Calculated properties

[EAM (force field)] Pd8NiPt3 (space group P1, No. 1) (remark: doubtful: the cell and its end members may not have kept one structure): ΔH_mix relative to Pd2Ni (C2/m) and Pd2Pt (C2/m) = -6.772 meV atom⁻¹